Simulation summary

Formula, System, Method, Remark, Energetically favored charge state with the Fermi level at the top of the valence band of amorphous In3GaZn2O8 [e], Stable charge q with the Fermi energy at the amorphous In3GaZn2O8 conduction-band edge [e]
complex of one oxygen vacancy and 2 hydrogen atoms near the a-HfO2/a-In3GaZn2O8 interface, "d_int = 0.5 Å (in a-In3GaZn2O8, from interface #2)", HISS, one site in one model; shallow levels aren't counted; the passivant doesn't stay bonded at the defect; the defect moves or rebonds away from this site; its depth differs with its charge, 4, 2